Calculations on an In atom (bonded to 6 O at 2.07 to 2.42 Å) in a-InGaZnO₄ obtained at a quenching rate of 270 K ps⁻¹ (defect-free, melt-quenched sample 7) with LAK on r2SCAN geometries (remark: such values missed their lab check, which had only other elements; a learned potential made the glass) yield a quadrupole coupling C_Q of ¹¹⁵In of -259 MHz.